Calculated properties

r²SCAN+rVV10 run on 1L-PtSe2 in contact with 1T-TaS2 finished: unrelaxed work of separation = 0.297 J/m², spacing = 3.23 Å, work function of the contact = 5.19 eV, change of vacuum level on adding the sheet = -0.0953 eV
r²SCAN+rVV10 run on WSeTe on PtTeS (remark: unreliable, as it has next to no gap) finished: binding energy = 17.7 meV/Å², spacing = 3.53 Å, interface dipole = -0.638 eV
r²SCAN+rVV10 run on P63/mcm Zr5Ge3(10-10) on P63/mmc ScAl3C3(0001) finished: shortest distance across = 2.27 Å, interface dipole = 1.98 eV
r²SCAN+rVV10 run on BaCu2O2(001) [I41/amd] grown on KMnF3(100) [Pm-3m] finished: work of separation = 1.58 J/m², shortest distance across = 1.99 Å, interface dipole = -0.437 eV
r²SCAN with HSE06 band edges run on AgBa gate on Al2O3 (remark: a learned potential made the glass; doubtful) finished: hole barrier = 5.15 eV
r²SCAN+rVV10 run on Co(0001) on LaAlO3(10−14) (rhombohedral perovskite structure) finished: spacing = 1.63 Å
r²SCAN+rVV10 with HSE06 band edges run on Ag2SeO4(001) [Fddd]/PtS2(0001) [P-3m1] interface finished: valence offset (film less substrate) = -0.317 eV, conduction offset (film less substrate) = 0.517 eV
r²SCAN+rVV10 run on Au2O3(010) [Fdd2] grown on TiO2(101) [I41/amd] finished: work of separation = 2.25 J/m², shortest distance across = 2.00 Å, interface dipole = -0.172 eV
r²SCAN+rVV10 with HSE06 band edges run on R-3c Al2O3(01-12) on Fm-3m Na2S(111), fit 2 finished: valence offset (film less substrate) = -1.98 eV, conduction offset (film less substrate) = 2.63 eV
r²SCAN+rVV10 with HSE06 band edges run on YSe(100) [Fm-3m]/Sr3SiO(100) [Pnma] contact (remark: this method failed a lab check: a barrier's change between two metals on one substrate) finished: electron barrier = 0.714 eV, hole barrier = -0.0310 eV
r2SCAN meta-GGA run on Ti4Ta2C5 (C2/m, monoclinic) finished: energy given off on taking up solid Ni = 0.21 eV per Ni atom, mass that the first step takes up as Ni = 28.7 %
r²SCAN+rVV10 with HSE06 band edges run on Pt2Si(112) [I4/mmm]/SiGe(110) [F-43m] contact, coincidence cell 2 (remark: this method failed a lab check: a barrier's change between two metals on one substrate) finished: electron barrier = 0.802 eV, hole barrier = 0.206 eV
r²SCAN+rVV10 with HSE06 band edges run on 1L-WS2/1L-HfSSe (remark: this method failed a lab check: barrier for holes) finished: hole barrier from the lower sheet into the upper = -0.339 eV
r²SCAN+rVV10 run on BP(110) [F-43m] grown on AlAs(110) [F-43m] finished: work of separation = 1.58 J/m², shortest distance across = 2.07 Å, interface dipole = 0.980 eV
HSE06 hybrid DFT run on monoclinic AlNbO4 (C2/m, monoclinic) finished: calculated band gap = 5.12 eV
r²SCAN+rVV10 with HSE06 band edges run on BaWO4(101) [I41/a]/GeS(100) [Pnma] interface finished: valence offset (film less substrate) = -2.16 eV, conduction offset (film less substrate) = 2.37 eV
HSE06+SOC run on interface of In0.875Al0.125As0.75Sb0.25 with InAs, coherently strained to (001)-oriented InAs finished: electron barrier from the first layer into the second = -0.209 eV, hole barrier from the first layer into the second = 0.232 eV, calculated first layer's gap = 0.277 eV, calculated second layer's gap = 0.300 eV
HSE06 hybrid DFT run on Mg3Se2S (Cmc21, orthorhombic) finished: calculated band gap = 3.87 eV
r²SCAN+rVV10 with HSE06 band edges run on NaBr(100) [Fm-3m]/BaHfN2(001) [P4/nmm] interface finished: valence offset (film less substrate) = -2.41 eV, conduction offset (film less substrate) = 0.785 eV
HSE06+SOC run on AlP0.0625Sb0.9375/In0.4375Ga0.5625P0.4375Sb0.5625 on GaSb(001) finished: electron barrier from the first layer into the second = -0.741 eV, hole barrier from the first layer into the second = -0.235 eV, calculated first layer's gap = 1.49 eV, calculated second layer's gap = 0.515 eV
r²SCAN+rVV10 run on Fm-3m Ag(111) on P31c Si3N4(10-10) finished: shortest distance across = 2.22 Å, interface dipole = -0.485 eV
r²SCAN+rVV10 run on InN(0001)B [P63mc] grown on MoTe2(0001) [P63/mmc], coincidence cell 2 finished: work of separation = 0.531 J/m², shortest distance across = 3.31 Å
r²SCAN+rVV10 with HSE06 band edges run on Cu(110) [Fm-3m]/La2Zr2O7(110) [Fd-3m] contact, coincidence cell 2 (remark: this method failed a lab check: a barrier's change between two metals on one substrate) finished: electron barrier = 1.89 eV, hole barrier = 3.65 eV
r²SCAN+rVV10 run on In4Te3(010) [Pnnm] grown on BP(110) [F-43m] finished: work of separation = 0.691 J/m², shortest distance across = 2.33 Å, interface dipole = -1.25 eV